Compound, Case, Functional, Remark, Result
amorphous TiO2 surface bearing 4.1 OH groups per nm², "reaction O-H* + HfCl4 → O-HfCl3* + HCl at a full inhibitor layer of 3-hexyne (bound by hexyne + H* → C6H11*; 2.7 per nm²), 1.46 nm² cell", HSE06-D3(BJ)//r2SCAN+rVV10, not checked against measurements; a higher saddle may lie on the way; an unconfirmed saddle; one patch of a glass that a learned potential made, "ETS − E(separated reactants) -1.22 eV; Ea from the adsorbed state 0.89 eV; change in transition-state energy due to the inhibitor (inhibited − uninhibited, most favorable site on each) 0.45 eV"
bare Ru(0001), "band of the torsion of CH3 bonded to three Ru (one mode per cell) at the reacting site before the step Me* + H* → CH4 (earlier: CH4 dissociates at a bond to H), 1.0 nm² cell", GGA-PBEsol, not checked against measurements, infrared intensity per cell for polarization perpendicular to the surface 0.0 km/mol
α-cristobalite SiO2(101) at a single-silanol coverage of 4.9 groups/nm², "etch step (*O)2TiF2 + H2O(g) → (*O)TiF2(OH) + *OH (H2O breaking the Ti-O back bond; once the site has reacted with 1 HF; Ti in place of the reacting Si atom; the site also has a dative bond to *OH), 1.63 nm² cell", RPBE//r2SCAN+rVV10, not checked against measurements, pre-reaction adsorption energy (negative = favorable) -0.10 eV; product energy relative to the separated reactants 0.41 eV
a-InGaO (In:Ga = 1:5), "In atom (bonded to 6 O; to 5 O without the defect; 3.92 Å from the defect) at interstitial H (charge -1; as H on metal; nearest metals Ga at 1.7 Å, Ga at 1.8 Å, Ga at 2.3 Å, Ga at 2.8 Å and In at 3.3 Å)", HSE06 on r2SCAN geometries, "such values missed their lab check, which had only other elements; a learned potential made the glass; usually not the lowest form at this charge", indium-115 quadrupolar coupling C_Q 322 MHz
a free-standing (100) film of 8 cation layers cut from monoclinic (P21/c) ZrO2, bare, r2SCAN+rVV10, the same calculation in HSE06 missed its lab check; the k-mesh can miss a band edge, ionization energy (IE) from the bulk VBM to the mean vacuum level of the two faces 7.76 eV
boron-doped wurtzite GaN (4.17% of cation sites), "(0001) film at -3% biaxial strain, one quasi-random Ga46B2N48 cell", r2SCAN+rVV10, not checked against measurements, kt^2 0.3 %
Si–H bond scission by OH⁻(aq) in the SiGe model cluster Si(GeH3)2F–H, "3 further explicit waters, etchant at 1 mol/L, associative path", PBE0-D3(BJ)/SMD//B3LYP-D4, this method missed its lab check, "reactant-complex free energy at 25 °C, referenced to the free reactants 41.6 kJ/mol; Gibbs free energy change for forming the intermediate adduct from the separated reactants at 25 °C -19.3 kJ/mol; Gibbs free energy of TS2 (Si–H cleavage and 2 H transfers) relative to the separated reactants at 25 °C 31.1 kJ/mol; relative Gibbs energy of the post-reaction complex (25 °C, separated reactants as zero) -86.3 kJ/mol"
the reaction HCl* + O* → OH* + Cl* on W(110), -, RPBE//rev-vdW-DF2, not checked against measurements, "surface reaction energy ΔE, each adsorbate in its own cell -0.88 eV"